Task: estimate the TPSS result for VPt2Te6 (P-3m1).
Answer: net magnetic moment 0.2 μB/atom